Simulation summary

| Compound | Space group | Theory | Remark | Energy of mixing from BaPd2PSb and BaPd2NSb in the P4mm structure [meV/atom] |
|---|---|---|---|---|
| Ba₄Pd₈PN₃Sb₄ | I4mm | PBEsol | doubtful: the cell and its end members may not have kept one structure | 29.04 |